Calculated properties

TiRuO4 [Cmmm], (100) in-plane biaxial strain of +1.5% / PET-OMat-S (machine-learned potential) / energy difference ΔE with respect to the unstrained lattice: 8.497 meV per atom / mean in-plane stress (negative in compression): 8.031 GPa
SrMnSi2 [I4/mmm] / PBE / lattice parameter a: 3.843 angstrom / c-axis lattice parameter: 23.11 angstrom / ρ_calc: 3.868 g cm⁻³ / average nearest-neighbor distance ⟨d_NN⟩: 2.658 angstrom / minimum distance from Sr to its nearest neighbors: 3.224 angstrom / largest Sr–ligand distance in the first coordination shell: 3.843 angstrom
Mn3Fe3Cd2 [P-6m2] / PBEsol / total magnetic moment per atom: 1.00 μ_B/atom
Ga2NCl [P3m1] / PBE (remark: doubtful: it includes the strain energy of another functional's geometry) / E_f: -0.32 eV per atom